Task: estimate the optB88-vdW//rev-vdW-DF2 result for the reaction Ni(acac)2* → Ni(CH3C(O)CHC(CH2)O)(acac)* + H* on Ni/Si-terminated NiSi(111) precovered with 1.3 acac per nm² (1.54 nm² cell, acac: acetylacetonate) (remark: the same calculation in rev-vdW-DF2 missed its lab check on clean surfaces' barriers; it binds differently on the clean surface).
Answer: TS energy shift, covered minus clean surface, gas-referenced 1.06 eV

Q: What does TASK on r2SCAN geometries give for diamond (Fd-3m) with As on 1.56% of the C sites (2.8×10²¹ cm⁻³) (periodic array of neutral dopants, at the undoped r2SCAN lattice, no spin-orbit coupling) (remark: the same calculation in HSE06 missed its lab check; the Fermi level is uncertain)?
A: The Fermi level with the valence band maximum set to zero is 4.518 eV.

Task: estimate the optB88-vdW//rev-vdW-DF2 result for Mo((CH3)3CN)2Cl2 adsorbed on Mo(110) precovered with 14.3 Zn per nm² (surface cell area 1.75 nm²) (remark: the same calculation in rev-vdW-DF2 missed its lab check on clean surfaces; an adsorbed state may be short-lived; it may split as it lands; the clean surface was searched harder than the layer).
Answer: coverage-induced change in adsorption energy from the clean surface (positive if weaker) 3.95 eV

Task: estimate the DD-PBE0 + transition-state theory with r2SCAN prefactors result for interstitial H in amorphous In-Ga-Zn oxide (In:Ga:Zn = 1:3:2) (168-atom sample no. 8) (remark: a learned potential made the glass; the activation energy is too high, to judge by measurements).
Answer: log10 of the pre-exponential factor of the diffusion coefficient in cm²/s, q = +1, from 100 to 400 °C -1.4

Task: estimate the PBEsol on HSE06 geometries result for an Os dopant on an In site in bixbyite diindium trioxide (charge +2, spin 3/2, on the In site with 6 O at a mean 2.18 Å, about S6 symmetry, nucleus: In with 6 O at 2.10 to 2.33 Å, 3.37 Å from the atom with the most spin, mean of 6 alike) (remark: the isotropic part lacks core polarization).
Answer: ¹¹⁵In isotropic hyperfine constant 97.5 MHz and anisotropic ¹¹⁵In hyperfine interaction constant b (A∥ = a + 2b) 3.29 MHz

Task: estimate the HSE06 ΔSCF on r2SCAN+rVV10 geometries result for a surface O atom (bonded to 2 H and Ga; donating 2 H bonds to O; 0.5 Å below the adsorbate-free surface's top heavy atom) beside the adsorbed product of the step O-GaMe2* → O-Ga(CH2)* + CH4 (earlier: GaMe3 binds at O-H and loses Me as CH4) on hydroxylated β-Ga2O3(010), with 5.8 terminal OH and 5.8 bridging OH per nm² (coverage 0.73 per nm²) (remark: its lab check passed, but had no case like this; the product may have lower forms).
Answer: binding energy E$_b$ of the oxygen 1s level with respect to the vacuum level of the surface without adsorbates (calibrated to one measured line) 537.89 eV and XPS chemical shift of O 1s from the substrate component 2.13 eV

Q: What does r2SCAN molecular dynamics give for the recoil ejection of H2O from the surface of rearranged amorphous SiO$_2$ with free OH, then modified by adding 2.8 HCl per nm² (E$_{recoil}$ = 1.018 eV applied to H$_2$O as a whole along the outward surface normal, no covalent bond to the surface, O 0.83 Å below the topmost atom, 1.45 nm² surface cell, 0 K, one trajectory) (remark: may be off, as the trajectory didn't conserve energy well; a learned potential made the glass)?
A: The peak force opposing H$_2$O ejection is 0.38 eV/Å, the H$_2$O displacement along the outward normal at peak force is 0.29 Å, the outgoing polar angle θ$_{out}$ of H$_2$O at the point of escape is 29 deg, the in-plane COM kinetic energy of the outgoing H$_2$O as it escapes the surface is 0.09 eV, the E$_{kin}$ (rot. + vib.) of the outgoing H$_2$O as it escapes the surface is 0.01 eV and the kinetic energy E$_k$ of the slab as the H$_2$O comes free of the surface is 0.04 eV.

Q: What does r2SCAN+rVV10 give for a C atom (bonded to H and 2 C; C-C 1.38 to 1.43 Å) of intact adsorbed Pt(MeCp)Me3 on clean GaN(10$\bar{1}$0) slab (areal coverage of 1.01 per square nanometer) (remark: partly dissociated, with a bond stretched by over 18%; at best metastable, as a reacted form is lower)?
A: The d_C-H is 1.08 Å and the height above the topmost non-hydrogen atom of the adsorbate-free surface is 3.0 Å.